Computed values

Calculations on Ba2As2TeO9 [P-1, No. 2] with r2SCAN meta-GGA yield an elastic constant (C44) of 27.4 GPa, an elastic constant (C55) of 27.2 GPa, an elastic constant (C66) of 10.6 GPa, an elastic constant (C14) of 3.7 GPa, an elastic constant (C15) of 0.8 GPa and an elastic constant (C16) of 1.4 GPa.

With r2SCAN+U, we obtain for Mg3MnO4 [I4/mmm, No. 139] an elastic constant (C11) of 279 GPa, an elastic constant (C12) of 105 GPa, an elastic constant (C13) of 104 GPa, an elastic constant (C33) of 281 GPa, an elastic constant (C44) of 130 GPa and an elastic constant (C66) of 130 GPa.

With r2SCAN meta-GGA, we obtain for MgHf2Mo [P4/mmm, No. 123] an elastic constant (C11) of 198 GPa, an elastic constant (C12) of 75.5 GPa, an elastic constant (C13) of 65.3 GPa, an elastic constant (C33) of 93.0 GPa, an elastic constant (C44) of 42.7 GPa and an elastic constant (C66) of 54.7 GPa.

Calculations on Mg2PdO4 [Imma, No. 74] with r2SCAN meta-GGA yield an elastic constant (C44) of 83.4 GPa, an elastic constant (C55) of 75.4 GPa and an elastic constant (C66) of 42.3 GPa.